{"compound": "isolated TiO2(101) slab of 6 cation layers cleaved from bulk anatase (I41/amd)", "system": "1 Be_Ti and 1 V_O in a bare 2×1 cell of 39 Å², dopants in the first subsurface cation layer", "method": "one-shot HSE06 on r2SCAN+rVV10 orbitals and geometries", "remark": "the same calculation in r2SCAN+rVV10 missed its lab check", "segregation energy from the film's middle (negative if favorable) [eV per Be]": -0.122}